Calculated properties

| crystal | symmetry | system | theory | result |
|---|---|---|---|---|
| EuSb₁₁As₁₂Te₃₅I | Cm | - | r2SCAN+rVV10 | bulk modulus K 24 GPa |
| CaSn₂Te₃ | P3̄m1 | - | r2SCAN | calculated density 5.57 g/cm3; energy above the convex hull of competing phases 36 meV/atom; cohesive energy of the solid 3.34 eV/atom |
| Ir₂Ga | P2/m | (110) face | r2SCAN | γ_surf 1.93 J/m² |
| Pd2AuPb | P4/mmm | (211) surface | r2SCAN | γ_surf 0.85 J/m² |
| Cs₂Rb₂(BF₄)₂Te | R3̄m | - | r2SCAN | net magnetic moment μ 0.00 μB/atom |
| Cd4Te3Se | P63mc | (10-10) surface | r2SCAN | VBM depth below vacuum 5.57 eV |
| Au₂In₃Sn | Pn3̄m | - | r2SCAN | E_f -0.25 eV/atom |
| Co₅Ga₄As₂ | R3̄m | - | r2SCAN | G-modulus 22 GPa; E 58 GPa |
| ZnPd(BO₃)₂ | P2₁/c | - | HSE06 | calculated minimum direct band gap 2.28 eV; calculated E_gap with SO coupling 2.22 eV |
| Mg3Ga8Al2Sn3P16 | Pmn21 | - | r2SCAN | calculated density 3.63 g/cm3; energy above the convex hull of competing phases 27 meV/atom; cohesive energy of the solid 3.58 eV/atom |
| Cd₂SiS₄ | I4̄2m | - | r2SCAN+rVV10 | G-modulus 15 GPa; E 39 GPa |
| HfTa₂C₂ | P6₃mc | - | r2SCAN | E_f -0.79 eV/atom |
| Ba₅Ir₆B₆ | I4/mmm | - | r2SCAN+rVV10 | E_f -0.50 eV/atom |
| Ba3SrIn2Ta2O12 | Pn-3m | - | r2SCAN | calculated density 7.53 g/cm3; energy above the convex hull of competing phases 11 meV/atom; cohesive energy of the solid 6.10 eV/atom |
| In5O5(OH)Cl4 | P21/m | (001) surface | band alignment in G0W0 (on r2SCAN's bands) | ionization energy (G0W0) 9.47 eV; G0W0 electron affinity of the most stable surface 6.85 eV |
| La₄₇Ni₁₅ZnC | Cm | - | r2SCAN | volume 29.9 Å³/atom |
| MgHfAs₂ | R3̄m | - | r2SCAN | bulk modulus K 85 GPa |
| Bi₇CuIn₄Ta₃ReO₂₈ | P1 | - | HSE06 | E_f -1.70 eV/atom |
| Ni₃CoO₆ | R3 | - | r2SCAN | E_f -1.14 eV/atom |
| pyrochlore Pt₂In₂O₇ | - | - | r2SCAN | G-modulus 110 GPa; E 283 GPa |
| Hf₇AsO₁₆ | P1 | - | r2SCAN | G-modulus 91 GPa; E 237 GPa |
| Ag2CuSbS4 | I-42m | (102) surface | r2SCAN | γ_surf 0.33 J/m² |
| La₂IrAg | P2₁/m | - | r2SCAN | E_f -0.58 eV/atom |
| Hf8N8Te9 | R-3m | (0001) surface | r2SCAN | γ_surf 0.14 J/m² |